DFT results

With PET-OMAD-S (machine-learned potential), we obtain for tetragonal Ge1 Sn1 (I-4m2) (at 4 gigapascals) a V/N of 21 Å3/atom.

With PET-OMat-S (machine-learned potential), we obtain for Y4Sc3GaN8 (P2/m) a V/N of 13 Å3/atom.

With PBE, we obtain for ZrTi2Nb2N5 (Imm2) a V/N of 11 Å3/atom.

With PET-OMat-S (machine-learned potential), we obtain for trigonal Ge3 Pb2 Si1 (P3m1) (+1% equibiaxial strain in (0001)) a V/N of 30 Å3/atom.